Calculated properties

crystal & system & functional & remark & result \\
\hline
the reaction AlF* + H* → Al* + HF* on Mo(321) & - & harmonic transition-state theory on optB88-vdW//rev-vdW-DF2 & the same calculation in rev-vdW-DF2 missed its lab check on barriers & log10 of the forward rate constant in s⁻¹ (200 °C, per site at unit coverages) -11.8; log10 of the forward rate constant in s⁻¹ (300 °C, per site at unit coverages) -7.4; log10 of the forward rate constant in s⁻¹ (400 °C, per site at unit coverages) -4.3; log10 of the backward rate constant in s⁻¹ (300 °C, per site at unit coverages) 10.6 \\
*CH2CNH → *CH2CN + *H on TaSi2(10-12) (Si-terminated) & - & harmonic transition-state theory on RPBE//rev-vdW-DF2 & - & log10 of the forward rate constant in s⁻¹ (200 °C) 1.4; log10 of the forward rate constant in s⁻¹ (300 °C) 3.5; log10 of the forward rate constant in s⁻¹ (400 °C) 5.0; log10 of the backward rate constant in s⁻¹ (300 °C, per site at unit coverages) 4.3; log10 of the reaction probability per collision from the gas (300 °C) -3.4 \\
loss of one F atom from adsorbed PF2O to the Ru(0001) surface, leaving PFO* and F* & - & harmonic transition-state theory on r²SCAN+rVV10//rev-vdW-DF2 & the same calculation in rev-vdW-DF2 missed its lab check on barriers & log10 of the forward rate constant in s⁻¹ (200 °C) 3.1; log10 of the forward rate constant in s⁻¹ (300 °C) 4.9; log10 of the forward rate constant in s⁻¹ (400 °C) 6.1; log10 of the backward rate constant in s⁻¹ (300 °C, per site at unit coverages) 5.7 \\
Ti(C2H5)I3 dissociation into TiI3 and C2H5 on the Al-terminated (110) surface of γ-TiAl & - & harmonic transition-state theory on r²SCAN+rVV10//rev-vdW-DF2 & the same calculation in rev-vdW-DF2 missed its lab check on barriers; the energy of spin polarization is rev-vdW-DF2's; the slab's lower magnetic state isn't used & log10 of the forward rate constant in s⁻¹ (200 °C) 8.1; log10 of the forward rate constant in s⁻¹ (300 °C) 9.0; log10 of the forward rate constant in s⁻¹ (400 °C) 9.7; log10 of the backward rate constant in s⁻¹ (300 °C, per site at unit coverages) 9.4 \\
reaction SiH3OH* → SiH2OH* + H* on Ru/Si-terminated CsCl-type RuSi(110) & - & harmonic transition-state theory on rev-vdW-DF2 & this method missed its lab check on barriers; it probably has a faster way to split & log10 of the forward rate constant in s⁻¹ (200 °C) 10.2; log10 of the forward rate constant in s⁻¹ (300 °C) 10.8; log10 of the forward rate constant in s⁻¹ (400 °C) 11.2; log10 of the backward rate constant in s⁻¹ (300 °C, per site at unit coverages) 10.4; log10 of the reaction probability per collision from the gas (300 °C) 0.0 \\
surface reaction CH2C(O)CHC(CH2)O(ads) → CH2CCHC(CH2)O(ads) + O(ads) on ScSi(010) with mixed Sc/Si termination (c < a < b) & - & harmonic transition-state theory on r²SCAN+rVV10//rev-vdW-DF2 & the same calculation in rev-vdW-DF2 missed its lab check on barriers & log10 of the forward rate constant in s⁻¹ (200 °C) -6.0; log10 of the forward rate constant in s⁻¹ (300 °C) -2.7; log10 of the forward rate constant in s⁻¹ (400 °C) -0.4 \\
loss of one O atom from adsorbed CH2C(O)CH2O to the Cu(111) surface, leaving CH2C(CH2)O* and O* & - & harmonic transition-state theory on RPBE//rev-vdW-DF2 & - & log10 of the forward rate constant in s⁻¹ (200 °C) 3.5; log10 of the forward rate constant in s⁻¹ (300 °C) 5.2; log10 of the forward rate constant in s⁻¹ (400 °C) 6.4; log10 of the backward rate constant in s⁻¹ (300 °C, per site at unit coverages) 7.6 \\
reaction HI* → H* + I* on Al/Ni-terminated NiAl(110) precovered with 4.3 I per nm² & surface cell area 0.94 nm² & harmonic transition-state theory on optB88-vdW//rev-vdW-DF2 & the same calculation in rev-vdW-DF2 missed its lab check on clean surfaces' barriers & log10 of the forward rate constant in s⁻¹ (200 °C) 13.0; log10 of the forward rate constant in s⁻¹ (300 °C) 12.9; log10 of the forward rate constant in s⁻¹ (400 °C) 12.8; log10 of the backward rate constant in s⁻¹ (300 °C, per site at unit coverages) 4.9 \\
the reaction SiI3CH3* → SiI2CH3* + I* on Si-terminated C54-TiSi2(111) & - & harmonic transition-state theory on rev-vdW-DF2 & this method missed its lab check on barriers & log10 of the forward rate constant in s⁻¹ (200 °C) 9.8; log10 of the forward rate constant in s⁻¹ (300 °C) 10.3; log10 of the forward rate constant in s⁻¹ (400 °C) 10.7; log10 of the backward rate constant in s⁻¹ (300 °C, per site at unit coverages) 0.9; log10 of the reaction probability per collision from the gas (300 °C) -1.5 \\
loss of one H atom from adsorbed CH3C(CH2)(CH3)NH2 to the Rh(111) surface, leaving CH3C(CH)(CH3)NH2* and H* & - & harmonic transition-state theory on optB88-vdW//rev-vdW-DF2 & the same calculation in rev-vdW-DF2 missed its lab check on barriers & log10 of the forward rate constant in s⁻¹ (200 °C) 9.2; log10 of the forward rate constant in s⁻¹ (300 °C) 9.9; log10 of the forward rate constant in s⁻¹ (400 °C) 10.3; log10 of the backward rate constant in s⁻¹ (300 °C, per site at unit coverages) 7.6 \\
fragmentation Ta(HBr)NBr2(a) → TaNBr2(a) + HBr(a) on (10-11)-oriented ε-TaN with nitrogen termination & - & harmonic transition-state theory on RPBE//rev-vdW-DF2 & no saddle, as the path falls straight to the products & log10 of the forward rate constant in s⁻¹ (200 °C) 12.1; log10 of the forward rate constant in s⁻¹ (300 °C) 12.1; log10 of the forward rate constant in s⁻¹ (400 °C) 12.1; log10 of the backward rate constant in s⁻¹ (300 °C, per site at unit coverages) 6.2 \\
*CH3CH → *CH2CH + *H on RuAl(100) (Al-terminated) & - & harmonic transition-state theory on optB88-vdW//rev-vdW-DF2 & the same calculation in rev-vdW-DF2 missed its lab check on barriers & log10 of the forward rate constant in s⁻¹ (200 °C) 4.8; log10 of the forward rate constant in s⁻¹ (300 °C) 6.2; log10 of the forward rate constant in s⁻¹ (400 °C) 7.2; log10 of the backward rate constant in s⁻¹ (300 °C, per site at unit coverages) 5.5 \\
*SiCl2CH3 → *SiClCH3 + *Cl on Mo3Si(110) (Si-terminated) & - & harmonic transition-state theory on r²SCAN+rVV10//rev-vdW-DF2 & the same calculation in rev-vdW-DF2 missed its lab check on barriers & log10 of the forward rate constant in s⁻¹ (200 °C) 9.5; log10 of the forward rate constant in s⁻¹ (300 °C) 10.1; log10 of the forward rate constant in s⁻¹ (400 °C) 10.5; log10 of the backward rate constant in s⁻¹ (300 °C, per site at unit coverages) 10.0 \\
the reaction CH3CH2CH2CH3* → CH3CH2CH2CH2* + H* on Pt(111) & - & harmonic transition-state theory on r²SCAN+rVV10//rev-vdW-DF2 & the same calculation in rev-vdW-DF2 missed its lab check on barriers & log10 of the forward rate constant in s⁻¹ (200 °C) 7.0; log10 of the forward rate constant in s⁻¹ (300 °C) 7.9; log10 of the forward rate constant in s⁻¹ (400 °C) 8.5; log10 of the backward rate constant in s⁻¹ (300 °C, per site at unit coverages) 5.5; log10 of the reaction probability per collision from the gas (300 °C) -1.5 \\
scission of surface-bound CNH into surface-bound NH and a carbon adatom on the Ni/Si termination of NiSi(111) & - & harmonic transition-state theory on optB88-vdW//rev-vdW-DF2 & the same calculation in rev-vdW-DF2 missed its lab check on barriers & log10 of the forward rate constant in s⁻¹ (200 °C) -1.6; log10 of the forward rate constant in s⁻¹ (300 °C) 1.0; log10 of the forward rate constant in s⁻¹ (400 °C) 2.8 \\
carbon-depositing step CCHCHCHCC* → CCHCHCHC* + C* on the (211) face of iridium & - & harmonic transition-state theory on optB88-vdW//rev-vdW-DF2 & the same calculation in rev-vdW-DF2 missed its lab check on barriers & log10 of the forward rate constant in s⁻¹ (200 °C) 6.4; log10 of the forward rate constant in s⁻¹ (300 °C) 7.7; log10 of the forward rate constant in s⁻¹ (400 °C) 8.7; log10 of the backward rate constant in s⁻¹ (300 °C, per site at unit coverages) 5.4 \\